At the RPBE//rev-vdW-DF2 level, CHCCHCHCHCCH(ads) → CHCCHCHCHCC(ads) + H(ads) on the Rh(100) surface shows an energy barrier for the surface reaction from the adsorbed initial state of 0.94 eV.

According to rev-vdW-DF2, the reaction cyclo[C(CH)CCCCH(O)]* → CHC(C)CH(O)CC* on Ir(100) (remark: this method missed its lab check) has an energy barrier for the surface reaction from the adsorbed initial state of 0.79 eV.

At the r²SCAN+rVV10//rev-vdW-DF2 level, adsorbed H2O → adsorbed OH + adsorbed H on Ru(10-15) bearing 2.4 Me-amd ligands per nm² (1.69 nm² cell, Me-amd: N,N'-dimethylacetamidinate) (remark: the same calculation in rev-vdW-DF2 missed its lab check on clean surfaces' barriers) shows an energy barrier for the surface reaction from the adsorbed initial state of 0.72 eV and an activation barrier for the back reaction starting from separately adsorbed products of 1.49 eV.